Calculated properties

AgPdZn2 (P4/mmm, No. 123) was studied in v2-sregTM, where its density of states within about 0.2 eV of the Fermi level equals 0.344 states/eV per atom and its mean Fermi velocity equals 8.870 10⁵ m/s.
Co4Ge6Zr(001) (I-42m, No. 121) (t_film = 12.8 Å) was studied in DFT-r2SCAN, where its density of states within about 0.2 eV of the Fermi level equals 0.421 states/eV per atom.
Within DFT-r2SCAN, CaCu2In(001) (Pmma, No. 51) (t_film = 14.3 Å) is found to have a density of states within about 0.2 eV of the Fermi level of 0.510 states/eV per atom.
Co4Fe5Ge(100) (C2/m, No. 12) (t_film = 5.7 Å) was studied in DFT-r2SCAN, where its density of states within about 0.2 eV of the Fermi level equals 0.638 states/eV per atom, its spin polarisation near the Fermi level equals -57.03 % and its largest spin moment on one atom equals 3.198 μB.
Bi3Ca2(100) (C2/m, No. 12) (t_film = 12.0 Å) was studied in DFT-r2SCAN, where its density of states within about 0.2 eV of the Fermi level equals 0.500 states/eV per atom.
A slab cut parallel to the (10-10) plane of AlCCrTa (thickness t ≈ 8 Å (ordered-cell indices), Zr substitution at the outermost Al sites) was studied in DFT-r2SCAN, where its density of states within about 0.2 eV of the Fermi level equals 0.577 states/eV per atom, its spin polarisation near the Fermi level equals 18.89 % and its largest spin moment on one atom equals 2.995 μB.
A slab cut parallel to the (001) plane of MgO2Zn (roughly 12 Å in thickness, a {110} face of the cubic parent, outermost zinc substituted with copper) was studied in DFT-PBEsol, where its density of states within about 0.2 eV of the Fermi level equals 0.419 states/eV per atom, its spin polarisation near the Fermi level equals -28.41 % and its largest spin moment on one atom equals 0.324 μB.
Cu5Ru(100) (C2/m, No. 12) (t_film = 3.8 Å) was studied in r2SCAN+SOC, where its density of states within about 0.2 eV of the Fermi level equals 0.780 states/eV per atom.
Within HISS, GePd3(010) (Pnma, No. 62) (t_film = 11.6 Å) is found to have a density of states within about 0.2 eV of the Fermi level of 0.327 states/eV per atom.
Within DFT (LDA), Ni2PtSi4(11-20) (R-3m, No. 166) (t_film = 5.5 Å) (remark: doubtful) is found to have a density of states within about 0.2 eV of the Fermi level of 0.307 states/eV per atom.
Within HISS, Hf2Ir3Y2(10-11) (R-3m, No. 166) (t_film = 7.8 Å) is found to have a density of states within about 0.2 eV of the Fermi level of 0.585 states/eV per atom.
AgTi2(100) (I4/mmm, No. 139) (t_film = 4.4 Å) was studied in HSEsol, where its density of states within about 0.2 eV of the Fermi level equals 0.683 states/eV per atom.
Within DFT-r2SCAN, Ag3Al(001) (C2/c, No. 15) (t_film = 7.0 Å) (remark: doubtful) is found to have a density of states within about 0.2 eV of the Fermi level of 0.415 states/eV per atom.
Within DFT-PBEsol, CoNi2Se4(010) (C2/m, No. 12) (t_film = 7.2 Å) is found to have a density of states within about 0.2 eV of the Fermi level of 0.649 states/eV per atom.
Hf2Te(100) (C2/m, No. 12) (t_film = 22.6 Å) was studied in rev-vdW-DF2, where its density of states within about 0.2 eV of the Fermi level equals 0.692 states/eV per atom.
AlMoTiW(110) (F-43m, No. 216) (t_film = 4.4 Å) was studied in r2SCAN+SOC, where its density of states within about 0.2 eV of the Fermi level equals 0.976 states/eV per atom.
The (100) surface of YCoSn (Pnma) (14.4 Å film) was studied in r2SCAN+rVV10, where its density of states within about 0.2 eV of the Fermi level equals 0.642 states/eV per atom.
Within BEEF-vdW, Ca2F8Rh(001) (C2/m, No. 12) (t_film = 12.7 Å) is found to have a density of states within about 0.2 eV of the Fermi level of 0.549 states/eV per atom, a spin polarisation near the Fermi level of -98.74 % and a largest spin moment on one atom of 0.691 μB.
The (010) surface of Ni2Cu13 (P-1) (10.7 Å film) was studied in vdW-DF2, where its density of states within about 0.2 eV of the Fermi level equals 0.388 states/eV per atom.
PtZn2Zr(110) (F-43m, No. 216) (t_film = 6.7 Å) was studied in DFT-PBEsol, where its density of states within about 0.2 eV of the Fermi level equals 0.771 states/eV per atom.
Within DFT-r2SCAN, the (110) surface of TiV5 (C2/m) (3.6 Å film) is found to have a density of states within about 0.2 eV of the Fermi level of 1.744 states/eV per atom.
The (10-10) surface of Zr3RhCo2Ga3 (P-62m) (12.0 Å film) was studied in DFT-PBEsol, where its density of states within about 0.2 eV of the Fermi level equals 0.724 states/eV per atom.
The (10-10) surface of Au2Ag7 (P-62m) (13.7 Å film) was studied in HSE12s, where its density of states within about 0.2 eV of the Fermi level equals 0.263 states/eV per atom.
hcp elemental tin (P63/mmc, No. 194) was studied in DFT-r2SCAN, where its density of states within about 0.2 eV of the Fermi level equals 0.491 states/eV per atom and its mean Fermi velocity equals 13.02 10⁵ m/s.